First-principles data

According to LAK on r²SCAN geometries, a Ga atom (bonded to 4 O; 3.86 Å from the defect) at an O vacancy holding two H (charge 0; as two H on metals; the missing O was bonded to 1 In and 2 Ga; nearest metals Ga at 1.9 Å, Ga at 2.0 Å, In at 2.5 Å, In at 3.1 Å and In at 3.3 Å) in amorphous In-Ga oxide (In:Ga = 2:1) (remark: such values missed their lab check; a learned potential made the glass) has a quadrupole interaction constant C_Q of the ⁷¹Ga nucleus of 29.7 MHz.